Simulation summary

wurtzite GaN [P63mc], As on N's site next to Mn on Ga's site, charge +1, spin 3/2, about Cs symmetry, nucleus: Ga with 4 N at 1.94 to 1.99 Å, 3.19 Å from the atom with the most spin, mean of 2 alike
functional: HSE06
remark: the isotropic part lacks core polarization
principal value of A(⁶⁹Ga) closest to zero: 12.5 MHz
middle principal value of A(⁶⁹Ga) by magnitude: 13.2 MHz
gallium-69 hyperfine parameter along the principal axis of strongest coupling: 14.8 MHz